| compound | symmetry | system | measured | method | remark | result |
|---|---|---|---|---|---|---|
| ZnNiY2 | Fm-3m, cubic | (110)-oriented surface, 12.1 Å thick | - | DFT-HSE06 | - | work function 3.36 eV |
| Al2MoTi3 | P-3m1, trigonal | (10-10)-oriented surface, 11.6 Å thick | - | DFT-r2SCAN | - | γ_surf 2.42 J/m2 |
| AlAgYCa | F-43m, cubic | neutral point defect Al_Ag, 32 atoms per supercell, pure elements as reference | - | DFT (LDA) | doubtful: it includes the strain energy of another functional's geometry | formation enthalpy -0.21 eV |
| HfGeO4 | I41/a | (101) surface, 13.2 Å film | - | DFT-HSE06 | - | calculated min. direct gap 5.217 eV |
| CoBaSi2 | Pmmn, orthorhombic | - | - | DFT-r2SCAN | - | average DOS within approximately ±0.2 eV of the Fermi level 0.514 states/eV per atom |
| α-cristobalite SiO2 | - | - | SiO2 (phase not stated): band gap = 8.95 eV | HSEsol | - | calculated maximum bandgap in the neighbourhood of the Fermi energy 7.436 eV; calculated energy separation between the highest filled and lowest empty states 7.436 eV |
| Ti2Zn5Si | Pbam | - | - | MACE-MPA-0 (machine-learned potential) | - | cell volume per atom 14.6 Å^3/atom |
| Co4Hf3Ge2Si2 | C2/m, monoclinic | point defect Y_Hf (6-fold site), on 1 of 9 sublattice sites | - | DFT-r2SCAN | - | average DOS within approximately ±0.4 eV of the Fermi level 0.603 states/eV per atom |
| AlIn2P3 | C222_1, orthorhombic | point defect Sn_In (site 1 of 2), on 1 of 8 sublattice sites | - | r²SCAN+rVV10 | doubtful: it includes the strain energy of another functional's geometry | energy of substitution 1.40 eV |
| MgO8Cl2 | P2_1/c, monoclinic | point defect F_O (site 4 of 4), on 1 of 32 sublattice sites | - | DFT-HSE06 | doubtful: it includes the strain energy of another functional's geometry | energy of substitution -0.24 eV |
| ordered AlP0.5As0.5 | P-6m2, hexagonal | - | - | PET-OMAD-S (machine-learned potential) | - | cell volume per atom 17.0 Å^3/atom |
| NiPtSr2O6 | R-3, rhombohedral | neutral point defect V_O, 40 atoms per supercell, pure elements as reference | - | DFT-HSE06 | doubtful: it includes the strain energy of another functional's geometry | formation enthalpy 0.51 eV |
| Ag3Zn3Al2 | C2/m | (010) surface, 6.9 Å film | - | DFT-HSE06 | doubtful: it includes the strain energy of another functional's geometry | γ_surf 0.73 J/m2 |
| TaHf2Se6 | - | neutral point defect V_Se (next to 3 Hf) in a sheet, simulation box of 27 atoms | - | vdW-DF-cx | doubtful | work function 5.01 eV |
| NbTi2Si6 | C222, orthorhombic | neutral point defect H_i, simulation box of 36 atoms | - | MS-PBEl | - | average DOS within approximately ±0.4 eV of the Fermi level 0.286 states/eV per atom |
| SbSe2 | - | point defect Sn_Sb in a sheet, on 1 of 12 sublattice sites | - | DFT-PBEsol | - | calculated energy separation between the highest filled and lowest empty states 0.000 eV |
| Ga2Pt7Ba3 | C2/m, monoclinic | point defect Au_Pt (6-fold site), on 1 of 21 sublattice sites | - | DFT-PBEsol | - | average DOS within approximately ±0.4 eV of the Fermi level 0.387 states/eV per atom |
| SbP | P-1 | neutral Sb vacancy, 36-atom cell, P-rich | - | HSE06+D3(BJ) | doubtful: it includes the strain energy of another functional's geometry | formation enthalpy 1.06 eV |
| InAu3Sb2 | I4/mmm, tetragonal | (110)-oriented surface, 5.6 Å thick | - | vdW-DF | - | average DOS within approximately ±0.2 eV of the Fermi level 0.577 states/eV per atom |
| Sn2Au3Ge2 | C2/m, monoclinic | - | - | DFT-HSE06 | doubtful: it includes the strain energy of another functional's geometry | ΔEf 0.05 eV atom⁻¹ |
| CuHf6Te2 | P-62m, hexagonal | (10-10)-oriented surface, 6.5 Å thick | - | DFT-r2SCAN | - | work function 3.69 eV |
| V2CaSr2O8 | Cm, monoclinic | - | - | DFT-r2SCAN | - | cell volume per atom 13.7 Å^3/atom |
| Nb2TaK3O9 | Pm, monoclinic | - | - | DFT-HSE06 | - | calculated maximum bandgap in the neighbourhood of the Fermi energy 3.523 eV; calculated energy separation between the highest filled and lowest empty states 3.523 eV |
| SnHfS2Te2 | P3m1, trigonal | - | - | HISS | - | average DOS within approximately ±0.4 eV of the Fermi level 0.161 states/eV per atom |
| ordered Ta0.6Nb0.4 | I4/mmm, tetragonal | point defect Mo_Ta (next to 4 Nb and 4 Ta), on 1 of 15 sublattice sites | - | r²SCAN+D3(BJ)-ATM | - | average DOS within approximately ±0.4 eV of the Fermi level 1.259 states/eV per atom |
| Mg2BaGe2 | I4/mmm, tetragonal | (100)-oriented surface, 4.6 Å thick | - | DFT (LDA) | - | calculated electronic band gap 0.00 eV |
| AgBiSF2 | Cmcm | (110) surface, 11.0 Å film | - | vdW-DF-cx | - | CBM depth below vacuum 3.36 eV |
| ordered Bi2Se0.5Te2.5 | P2/m, monoclinic | - | - | rev-vdW-DF2 | - | ΔEf -0.26 eV atom⁻¹ |
| Ni2MgSi2 | I4/mmm, tetragonal | (100)-oriented surface, 7.6 Å thick | - | DFT-PBEsol | - | work function 4.67 eV |
| FeLaBaO4 | I4mm, tetragonal | neutral point defect V_La, simulation box of 35 atoms | - | DFT-HSE06 | - | total magnetic moment per cell 22 μ_B; largest local spin magnetic moment μ_spin 3.840 μ_B |
| LuHOSe | P2_1/m, monoclinic | - | - | DFT-HSE06 | - | lattice parameter a 5.615 Å; unit-cell parameter b 3.935 Å; c-axis lattice parameter 6.375 Å; ρ 7.005 g/cm^3; mean distance to the closest neighbouring atom 1.751 Å; Lu–neighbour distance averaged over the 3 closest atoms 2.315 Å |
| AlBN2 | R3m, rhombohedral | (11-20)-oriented surface, 8.5 Å thick | - | DFT-PBEsol | - | γ_surf 1.35 J/m2 |